Q: What does r2SCAN with half a core hole give for an O atom (neighbours Ga at 1.83 Å (which has 5 O), Ga at 1.86 Å (4 O), Zn at 2.06 Å (5 O)) in a-InGaZnO (In:Ga:Zn = 1:4:1) (undefected host, quenched structure no. 1, broadening width 1 eV, energies corrected to reproduce the experimental peak in ZnO) (remark: not checked against measurements; a learned potential made the glass)?
A: The oxygen K-edge photoabsorption cross section at peak 1 of 3 is 0.96 Mb, the O K-edge absorption cross section at the 2nd of 3 peaks is 0.97 Mb and the O K-edge absorption cross section at the 3rd of 3 peaks is 1.06 Mb.

Q: What does LAK with a full core hole on r2SCAN geometries give for an O atom (neighbours Ga at 1.83 Å (which has 4 O), Zn at 1.94 Å (4 O), In at 2.35 Å (6 O), In at 2.50 Å (6 O); 2.53 Å from the defect) at an O vacancy (charge +2; the missing O was bonded to 2 In and 1 Ga; nearest metals Ga at 2.3 Å, In at 2.5 Å, In at 2.6 Å, Zn at 2.9 Å and In at 3.1 Å) in a-InGaZnO (In:Ga:Zn = 3:2:1) (broadened by 1 eV, energy scale aligned to the experimental peak of ZnO) (remark: such values missed their lab check; a learned potential made the glass)?
A: The oxygen K-edge XAS onset (0.25 Mb cross-section threshold) is 531.88 eV, the O K-edge XAS centroid (528–548 eV) is 538.33 eV, the position of the 1st of 2 absorption peaks at the O K edge is 534.0 eV and the energy of the 2nd of 2 maxima in the oxygen K-edge X-ray absorption spectrum is 546.2 eV.

Task: estimate the HSE06 + one-dimensional multiphonon theory result for Va_Sn in rutile SnO2 (total magnetic moment 1 μB for q = -3 and 0 μB for q = -4) (remark: an unsure charge correction; the carrier changes its orbital on the way; such values missed their lab check badly, and real capture can be far faster).
Answer: electron capture cross section by direct multiphonon emission at room temperature for the defect in charge state -3 3.4e-21 cm², electron capture cross section by direct multiphonon emission at 150 K for the defect in charge state -3 1.2e-23 cm², electron capture cross section by direct multiphonon emission at 450 K for the defect in charge state -3 4.7e-20 cm², electron capture coefficient C_n at room temperature by direct multiphonon capture, initial charge state -3 8.3e-14 cm³/s and activation energy of the electron capture cross-section near 300 K, charge state -3 0.19 eV

Q: What does r2SCAN+rVV10 give for a Cl atom (bonded to O of the surface) of reacted Cl2 (split into Cl (on Hf) and Cl (on O)) on bare monoclinic HfO2(001) (coverage 0.95 per nm²) (remark: the surface is metastable, as it has a lower form; other products may be lower)?
A: The distance from adsorbate Cl to the bonded surface O atom is 1.70 Å and the height z (z = 0 at the top heavy atom of the adsorbate-free surface) is 1.3 Å.

Task: estimate the DFT-HSE06 result for Hg_Si in zincblende SiGe (ordered alloy, +1 charge state, S = 3/2, approximately T_d symmetry) (remark: the ground state is unsure; probably depends on the cell's size; sensitive to the k-mesh).
Answer: sum of Ge atomic spin populations 1.80 electrons, sum of Hg atomic spin populations 0.34 electrons and sum of Si atomic spin populations 0.86 electrons

Task: estimate the transition-state theory on r2SCAN+rVV10 result for the reaction AsH2C(CH3)3(g) + CH3* → AsHC(CH3)3* + CH4(g) (exchange with a surface group; the molecule's H atom bonds to the surface group's C atom, and the rest of the molecule stays on the surface) at a surface Ga atom on otherwise clean 2×2-reconstructed GaAs(111)A (with an H-terminated As neighbour, 1.66 nm² supercell) (remark: not checked against measurements).
Answer: common logarithm of the rate constant in s⁻¹ for the adsorbed reactant to cross the barrier at 400 °C 4.6, common logarithm of the rate constant in s⁻¹ for the adsorbed reactant to cross the barrier at 550 °C 6.0 and common logarithm of the rate constant in s⁻¹ for the adsorbed reactant to cross the barrier at 700 °C 7.0

Q: What does DFT-r2SCAN give for bcc W Σ5 (210)[001] symmetrical tilt grain boundary with C impurity (solute swapped for a W atom 1.1 Å from the plane of the boundary, one per 0.90 nm² of boundary area) (remark: this method missed its lab check; the solute relaxes over 1 Å off that site)?
A: The ΔE_seg from a bulk W interstitial site (negative = attractive) is -2.73 eV.

Q: What does r2SCAN+rVV10 give for WCl5 adsorbed on Si(111), with one Cl on each top Si atom (coverage 0.87 per nm², intact)?
A: The d_min(Cl_ads···Cl_surf), nonbonded is 3.55 Å and the largest W-Cl bond length change upon adsorption is 0.003 Å.

Q: What does HSE06 ΔSCF on r2SCAN geometries give for a random atom in amorphous oxide of Ga and Zn in the atomic ratio 1:2 (no defects) (remark: not checked against measurements; a learned potential made the glass)?
A: The mean O 1s core-level binding-energy shift over the 6 sites bonded to 4 Zn (relative to the O mean in the defect-free film) is -0.12 eV, the site-averaged Zn 2p CLS (14 sites, site BE minus mean Zn BE in the defect-free film) is 0.11 eV, the shift in Zn 2p core-electron binding energy (ΔCEBE) from the Zn average of the film without defects, minimum of 14 sites is -0.60 eV, the Zn 2p core-level binding energy shift relative to the Zn average in the defect-free film (maximum over 14 sites) is 0.58 eV, the site-to-site variation (1σ) in the Zn 2p core-level shift across 14 sites is 0.29 eV and the mean Zn 2p core-level binding-energy shift over the 9 sites bonded to 4 O (relative to the Zn mean in the defect-free film) is 0.09 eV.

Task: estimate the rev-vdW-DF2 result for Ta(CH3O)4(NH3) adsorbed on N-terminated ε-TaN(10-11) (remark: this method missed its lab check).
Answer: formation energy (reference states: Ta(s), CH4(g), H2O(g), NH3(g), H2(g)) -3.47 eV

Q: What does r2SCAN on HSE06 geometries give for Be_C–Mg_C in cubic diamond (C) (charge 0, spin 1, about C3v symmetry, nucleus: Mg with 1 Be at 1.90 Å and 6 C at 2.00 to 2.18 Å, part of the defect, 2.0 Å from the atom with the most spin)?
A: The ²⁵Mg nuclear quadrupole coupling constant is -17.1 MHz and the ∫(ρ↑ − ρ↓) dV over the atom's Voronoi cell is 0.089 electrons.

Q: What does PBEsol ΔSCF on r2SCAN+rVV10 geometries give for an In atom (bonded to 3 I, and to 3 O of the surface) of intact adsorbed InI3 on hydroxylated α-Al2O3(0001) surface with 15.3 bridging OH groups per nm² (at a coverage of 0.73/nm²) (remark: not checked against measurements)?
A: The shift in In 3d5/2 core ionisation energy relative to indium attached to 3 I in InI3 gas is -3.26 eV.

Task: estimate the DFT-HSE06 result for Ca on Ga's site next to Ge on Ga's site in wurtzite GaN (P63mc) (in its lowest form at each charge) (remark: its two charges lie on unlike sites or axes; not checked against measurements).
Answer: thermodynamic transition level ε(+1/0) relative to the valence band maximum at a hydrostatic volumetric strain of -1.5% 0.181 eV, thermodynamic transition level ε(+1/0) relative to the valence band maximum at a hydrostatic volumetric strain of +1.5% 0.196 eV, thermodynamic transition level ε(+1/0) relative to the valence band maximum under -2% biaxial strain in the (001) plane 0.115 eV, thermodynamic transition level ε(+1/0) relative to the valence band maximum under +2% biaxial strain in the (001) plane 0.124 eV, ε(+1/0) − E_VBM for the lowest-energy orientation under [100] uniaxial stress at -1% strain 0.144 eV and ε(+1/0) − E_VBM for the lowest-energy orientation under [100] uniaxial stress at +1% strain 0.169 eV

Task: estimate the HSE06 on r2SCAN+rVV10 geometries result for a Janus WSSe homobilayer with atomic sequence S-W-Se-Se-W-S and stacking sequence AbA BcB from bottom to top (under 8 GPa of vertical compressive stress, atomic planes lettered upward, capitals mark anions) (remark: not checked against measurements).
Answer: calculated E_gap 1.55 eV

Q: What does HSE06+D3(BJ) give for an O vacancy near the interface of amorphous HfO2 on single-layer WSe2 (distance to interface 1 = 6.3 Å, in a-HfO2, Hf coordination number 3) (remark: one site in one model; one charge is only metastable; the glass itself may hold the carrier; this method missed its lab check; includes rebonding)?
A: The Franck–Condon level for the 0 → +1 charge change, measured up from the VBM of monolayer WSe2 is 0.69 eV, the relaxation energy after the vertical transition from charge 0 to +1 is 1.39 eV and the mass-weighted atomic displacement on charge capture or emission, ΔQ (+1/0) is 16.9 amu^½ Å.

Q: What does rev-vdW-DF2 + harmonic transition-state theory give for inward migration of fluorine at the Al/Ru-terminated (110) surface of RuAl (5.3 at./nm² of adsorbed F (4 per simulation cell), surface-to-subsurface migration of the weakest-bound atom between its most stable sites, final depth up to 2.15 Å, others as surface spectators) (remark: not checked against measurements)?
A: The log₁₀(k/s⁻¹) at 200 °C is -30.4, the log₁₀(k/s⁻¹) at 300 °C is -23.0 and the log₁₀(k/s⁻¹) at 400 °C is -17.8.